Computed values

ωB97M-V//ωB97X-D3(BJ) run on dissociation of GeOI2 into GeI2 and O in the gas phase (remark: not checked against measurements) finished: bond dissociation energy D_0 = 3.41 eV